Within PBE, a Li2TaNbO6(11-20) slab (R-3) (thickness t = 10.4 Å) (remark: doubtful: the cells may differ in a second way, such as a distortion that only some of them made, so their differences needn't come from the stated change) is found to have a conduction band minimum below the vacuum level of 3.55 eV.
A nanosheet of PtPBr (P3m1) (3L) was studied in LDA, where its conduction band minimum below the vacuum level equals 4.91 eV.
Within r2SCAN, a (001) film of HfO2 (about 10 Å thick, with S for the outermost O) is found to have a conduction band minimum below the vacuum level of 4.19 eV.
Within HSE06@PBE, a MgCd2Se3(10-10) slab (P63mc) (thickness t = 3.8 Å) is found to have a conduction band minimum below the vacuum level of 3.49 eV.
Within PBE, a Sr2FeH6(111) slab (Fm-3m) (thickness t = 12.9 Å) (remark: doubtful) is found to have a conduction band minimum below the vacuum level of 1.24 eV.
A nanosheet of WSSe (R3m) (3L) was studied in PBE+D3(BJ) (remark: doubtful), where its conduction band minimum below the vacuum level equals 5.06 eV.
Within PBE, an ilmenite CdSnO3(11-20) slab (thickness t = 8.2 Å) is found to have a conduction band minimum below the vacuum level of 5.58 eV.
Within PBEsol, a MgZn3O4(010) slab (Amm2) (thickness t = 7.8 Å) (remark: doubtful: the cell's symmetry or starting geometry may have kept it from a lower structure) is found to have a conduction band minimum below the vacuum level of 5.86 eV.
Within HSEsol, Sb substituting for Se (site 2 of 2) in a sheet of Al6Te2SSe3 (1 in 9) is found to have a conduction band minimum below the vacuum level of 4.83 eV.
Within r2SCAN, a vacancy-ordered double perovskite Cs2SnCl6(111) slab (Fm-3m) (thickness t = 6.0 Å) is found to have a conduction band minimum below the vacuum level of 3.59 eV.
A (10-10) surface slab of ZnO (thickness ~11 Å, Cd replacing the outermost Zn atoms) was studied in LDA, where its conduction band minimum below the vacuum level equals 5.13 eV.
a Sc2InN3(10-10) slab (P-3m1) (thickness t = 8.4 Å) was studied in RPBE, where its conduction band minimum below the vacuum level equals 2.91 eV.